amorphous HfO2 with 6.7 F atoms/nm², surface Hf atom (bonded to 3 O and 4 F, and to O of the adsorbate; 2.7 Å below the adsorbate-free surface's top heavy atom) beside intact adsorbed N2O, adsorption density 0.84 nm⁻²
functional: r2SCAN on r2SCAN+rVV10 geometries
remark: one small patch, and a learned potential made the glass; the surface is metastable, as it has a lower form
Bader atomic charge q(Hf) in the electronic ground state: 2.70 e
q_Bader(Hf) with the core hole (hole charge included): 2.87 e